DFT (PBEsol) gives BaGa2As2 [P21/c] (under 1.5 GPa) a largest As–ligand distance in the first coordination shell of 2.559 Å and a ΔV/V of -3.518 %.

DFT-LDA gives BaZn2As2 [Pnma] (+3% uniaxial deformation along [100]) a largest As–ligand distance in the first coordination shell of 2.569 Å and a mean transverse normal strain of -0.758 %.

r2SCAN meta-GGA predicts that InGaAl2AsSb3 [Pm] (-1% uniaxial deformation along [010]) has a largest As–ligand distance in the first coordination shell of 2.554 Å and a mean transverse normal strain of 0.228 %.

DFT (PBEsol) predicts that In3NAs2 [Imm2] (+3% (001) biaxial strain) has a largest As–ligand distance in the first coordination shell of 2.676 Å and a strain along the (001) plane normal of -4.033 %.

DFT (PBEsol) gives Ga3Al4P2As5 [Cm] (-3% biaxial strain in the (010) plane) a largest As–ligand distance in the first coordination shell of 2.432 Å and a strain along the (010) plane normal of 2.071 %.

DFT (PBE) predicts that AsTaTe4 [Cmmm] has a largest As–ligand distance in the first coordination shell of 2.953 Å.

r2SCAN meta-GGA predicts that TaNbAs2 [Imm2] (+0.8% (100) biaxial strain) has a largest As–ligand distance in the first coordination shell of 2.632 Å and a strain along the (100) plane normal of -0.679 %.

DFT (PBE) gives Al3PAs2 [Imm2] (-1% uniaxial deformation along [100]) a largest As–ligand distance in the first coordination shell of 2.479 Å and a mean transverse normal strain of 0.243 %.

DFT (PBEsol) predicts that NbAsP [Cm] (-0.75% uniaxial deformation along [010]) has a largest As–ligand distance in the first coordination shell of 3.342 Å and a mean transverse normal strain of 0.157 %.

DFT (PBE) predicts that GaAlAsBi [Pmm2] (-1% uniaxial deformation along [001]) has a largest As–ligand distance in the first coordination shell of 2.562 Å and a mean transverse normal strain of 0.314 %.

DFT (PBEsol) predicts that In6PNAs4 [Pmm2] (+2.4% biaxial strain in the (001) plane) has a largest As–ligand distance in the first coordination shell of 2.694 Å and a strain along the (001) plane normal of -2.974 %.

DFT-LDA predicts that In4Ga2P3As3 [Cm] (-1.5% (001) biaxial strain) has a largest As–ligand distance in the first coordination shell of 2.596 Å and a strain along the (001) plane normal of 1.045 %.

DFT (PBE) predicts that Ga4Al4N7As [Pm] (at 1.5 GPa) has a largest As–ligand distance in the first coordination shell of 2.317 Å and a ΔV/V of -0.985 %.

DFT (PBE) predicts that Ga2Al2N3As [Cm] (-0.75% uniaxial deformation along [001]) has a largest As–ligand distance in the first coordination shell of 2.306 Å and a mean transverse normal strain of 0.192 %.

DFT (PBE) predicts that GaAlNAs [Pmm2] (+0.75% (001) biaxial strain) has a largest As–ligand distance in the first coordination shell of 2.412 Å and a strain along the (001) plane normal of -0.924 %.

DFT (PBEsol) gives In2Ga3AlAs6 [Cm] (-1% uniaxial deformation along [100]) a largest As–ligand distance in the first coordination shell of 2.613 Å and a mean transverse normal strain of 0.232 %.

DFT (PBEsol) predicts that GeSiAs2O [Cc] (-1.2% (100) biaxial strain) has a largest As–ligand distance in the first coordination shell of 2.464 Å and a strain along the (100) plane normal of 0.281 %.

DFT (PBE) gives RhCoAs [Pnma] a largest As–ligand distance in the first coordination shell of 2.664 Å.

DFT (PBEsol) predicts that GeAs2S2Te2 [Cm] (under 4 GPa) (remark: doubtful: the result may have an error that comes from the set-up or the analysis) has a largest As–ligand distance in the first coordination shell of 2.997 Å.

DFT (PBE) predicts that Ga4AsSb3 [Amm2] (-1% uniaxial deformation along [010]) has a largest As–ligand distance in the first coordination shell of 2.585 Å and a mean transverse normal strain of 0.240 %.

DFT (PBEsol) predicts that CuAsF4 [Cmmm] (at 6 GPa) has a largest As–ligand distance in the first coordination shell of 2.137 Å and a ΔV/V of -6.601 %.

DFT (PBE) predicts that Ga8P5As3 [Pm] (+0.5% (100) biaxial strain) has a largest As–ligand distance in the first coordination shell of 2.487 Å and a strain along the (100) plane normal of -0.252 %.

PBE+D3(BJ) predicts that Se3As2S11 [P-1] (-0.8% uniaxial deformation along [001]) has a largest As–ligand distance in the first coordination shell of 2.256 Å and a mean transverse normal strain of 0.105 %.

DFT (PBE) gives RuAs4 [P21/c] (-1% (100) biaxial strain) a largest As–ligand distance in the first coordination shell of 2.601 Å and a strain along the (100) plane normal of 0.873 %.

r2SCAN meta-GGA predicts that TaNbAsP [Pmm2] (+0.75% biaxial strain in the (001) plane) has a largest As–ligand distance in the first coordination shell of 2.620 Å and a strain along the (001) plane normal of -0.654 %.

DFT (PBE) predicts that Au2BiAsO8 [C2] (+3% uniaxial deformation along [100]) has a largest As–ligand distance in the first coordination shell of 1.866 Å and a mean transverse normal strain of -1.640 %.

DFT (PBEsol) predicts that KBaFe4As4 [C2/m] (+0.75% biaxial strain in the (100) plane) has a largest As–ligand distance in the first coordination shell of 2.327 Å and a strain along the (100) plane normal of -1.059 %.

DFT (PBEsol) gives AlBAs2 [Cm] (+1.5% (001) biaxial strain) a largest As–ligand distance in the first coordination shell of 2.625 Å and a strain along the (001) plane normal of -0.953 %.

DFT (PBEsol) gives In3AsSb2 [Imm2] a largest As–ligand distance in the first coordination shell of 2.682 Å.

DFT (PBEsol) predicts that Al4PAs2Sb [Pm] (+2.4% uniaxial deformation along [001]) has a largest As–ligand distance in the first coordination shell of 2.515 Å and a mean transverse normal strain of -0.650 %.

DFT (PBE) predicts that RuSbAs [Pmn21] (+2% (010) biaxial strain) has a largest As–ligand distance in the first coordination shell of 2.754 Å and a strain along the (010) plane normal of -0.836 %.

DFT-LDA predicts that In4NAs3 [Pmm2] has a largest As–ligand distance in the first coordination shell of 2.654 Å.